At the DFT-PBEsol level, the point defect Ge_As in NaMgAs in P4/nmm (1 out of 8) (remark: doubtful: it includes the strain energy of another functional's geometry) shows a substitution energy of 1.8 eV.
According to RPBE, the point defect Bi_Sn (next to 4 S and 2 Se) in Sn2S3Se in Ima2 (1 out of 8) (remark: doubtful: it includes the strain energy of another functional's geometry) has a substitution energy of 0.8 eV.
At the r2SCAN+D3(BJ) level, Bi substituting for Te in trigonal Te in P3221 (1 in 27) (remark: doubtful: it includes the strain energy of another functional's geometry) shows a substitution energy of -0.1 eV.
According to PBE+D3, the point defect Te_P in In4PN3 in P-43m (1 out of 4) (remark: doubtful) has a substitution energy of 0.6 eV.